Calculated properties

Q: What does r2SCAN give for Rb₂Na₂SiO₄ (Pbca)?
A: The mean Bader charge (Rb) is 0.82 e, the mean Bader charge (Na) is 0.87 e, the mean Bader charge (Si) is 3.27 e and the mean Bader charge (O) is -1.66 e.

Q: What does r2SCAN give for La₆PdAg₂ (Amm2)?
A: The mean Bader charge (La) is 0.77 e, the mean Bader charge (Pd) is -1.78 e and the mean Bader charge (Ag) is -1.44 e.

Q: What does r²SCAN+rVV10 give for C₈H₁₄O₁₀S₂ (P2₁)?
A: The mean Bader charge (C) is 0.46 e, the mean Bader charge (H) is 0.18 e, the mean Bader charge (O) is -1.27 e and the mean Bader charge (S) is 3.20 e.

Q: What does r²SCAN+rVV10 give for Pb₂ThF₈ (C2/m)?
A: The mean Bader charge (Pb) is 1.64 e, the mean Bader charge (Th) is 3.04 e and the mean Bader charge (F) is -0.79 e.

Task: estimate the r2SCAN result for MnCoGe₄ (I4/m).
Answer: mean Bader charge (Mn) 0.61 e, mean Bader charge (Co) -0.25 e and mean Bader charge (Ge) -0.09 e

Task: estimate the r2SCAN result for La2WO6 (P21/c).
Answer: mean Bader charge (La) 2.22 e, mean Bader charge (W) 3.09 e and mean Bader charge (O) -1.25 e

Q: What does r2SCAN give for MoCrIr₆ (P6̄m2)?
A: The mean Bader charge (Mo) is 1.20 e, the mean Bader charge (Cr) is 1.14 e and the mean Bader charge (Ir) is -0.39 e.

Task: estimate the r²SCAN+rVV10 result for RbKAl2Br8 (R-3).
Answer: mean Bader charge (Rb) 0.89 e, mean Bader charge (K) 0.87 e, mean Bader charge (Al) 2.36 e and mean Bader charge (Br) -0.81 e

Q: What does r2SCAN give for Li₃Zn₂SbO₆ (C2/m)?
A: The mean Bader charge (Li) is 0.91 e, the mean Bader charge (Zn) is 1.32 e, the mean Bader charge (Sb) is 2.99 e and the mean Bader charge (O) is -1.39 e.

Task: estimate the r²SCAN+U result for Sr₃Ti₂TaO₉ (P3̄m1).
Answer: mean Bader charge (Sr) 1.63 e, mean Bader charge (Ti) 2.26 e, mean Bader charge (Ta) 2.91 e and mean Bader charge (O) -1.37 e

Task: estimate the r2SCAN result for CaHfAu₄ (P4/mmm).
Answer: mean Bader charge (Ca) 1.38 e, mean Bader charge (Hf) 1.91 e and mean Bader charge (Au) -0.82 e

Q: What does r2SCAN give for Hf2Ir2Au (P4/mbm)?
A: The mean Bader charge (Hf) is 1.82 e, the mean Bader charge (Ir) is -1.54 e and the mean Bader charge (Au) is -0.57 e.

Task: estimate the r2SCAN result for LaHfAu₂Ga₂ (P6̄m2).
Answer: mean Bader charge (La) 1.57 e, mean Bader charge (Hf) 1.68 e, mean Bader charge (Au) -1.42 e and mean Bader charge (Ga) -0.21 e

Q: What does r2SCAN give for Sr6Ag2Zn (Fmmm)?
A: The mean Bader charge (Sr) is 0.92 e, the mean Bader charge (Ag) is -1.83 e and the mean Bader charge (Zn) is -1.86 e.

Q: What does r2SCAN give for monoclinic β-MoO₃?
A: The mean Bader charge (Mo) is 2.87 e and the mean Bader charge (O) is -0.96 e.

Task: estimate the r2SCAN result for BaSrAu2P2 (P-3m1).
Answer: mean Bader charge (Ba) 1.37 e, mean Bader charge (Sr) 1.48 e, mean Bader charge (Au) -0.59 e and mean Bader charge (P) -0.84 e